Calculated properties

- BaSn2O2(OH)2 (#11): r2SCAN and r2SCAN+rVV10 static dielectric constant κ 10
- AgCuIn2S4 (#121), temperature: 300 K: r2SCAN median MFP of heat-carrying phonons 51 nm, median group velocity of heat-carrying phonons 1.9 km s⁻¹, median lifetime of heat-carrying phonons 27 ps
- RhAsO4 (#109), electron carriers: HSE06+SOC thermopower at 300 K for a doping level of 1e+18 cm⁻³ -427 uV/K, thermopower at 300 K for a doping level of 1e+19 cm⁻³ -235 uV/K, thermopower at 300 K for a doping level of 1e+20 cm⁻³ -81 uV/K
- InAlN2 (#122), temperature: 600 K: r2SCAN third- to second-order force ratio F3/F2 in percent at classical thermal displacements 20, percent 4-phonon contribution to τ⁻¹ of heat-carrying phonons 6, coherence contribution to lattice thermal conductivity in percent 1